Calculated properties

PET-MAD-S 1.6 (machine-learned potential) run on YSc₂GaN₄ (space group C2/m) finished: polycrystalline shear modulus in the Voigt-Reuss-Hill approximation = 113.3 GPa, Young's modulus (Voigt–Reuss–Hill average) = 282.5 GPa
GFN1-xTB (tight binding) run on NiSi (space group P63/mmc), started as NiAs type finished: polycrystalline shear modulus in the Voigt-Reuss-Hill approximation = 23.18 GPa, Young's modulus (Voigt–Reuss–Hill average) = 64.05 GPa, isotropic Poisson ratio (VRH) = 0.382 [expt.: NiSi (Pnma): Young's modulus = 132 GPa (average in polycrystalline thin film)]